A Zn atom (bonded to 4 O; 3.93 Å from the defect) at an O vacancy holding one H (charge -1; as H on metal; the missing O was bonded to 4 Zn; nearest metals Zn at 1.7 Å, Zn at 1.8 Å, Zn at 1.9 Å, Zn at 2.1 Å and Zn at 3.2 Å) in amorphous In-Zn oxide (In:Zn = 1:5) was studied in HSE06 on r²SCAN geometries (remark: such values missed their lab check; a learned potential made the glass; it may ionize in a larger cell; metals trap two of the electrons, and in HSE06 such forms are almost never as stable as charge +1), where its C_Q(⁶⁷Zn) equals 12.9 MHz.
Within r²SCAN, a Zn atom (bonded to 4 O at 1.98 to 2.04 Å) (the lower in coupling of 2 such) in amorphous In-Zn-O with In:Zn = 1:2 (defect-free, melt-quenched sample 7) (remark: such values missed their lab check; a learned potential made the glass) is found to have a C_Q(⁶⁷Zn) of -14.1 MHz and a quadrupolar asymmetry of 0.43.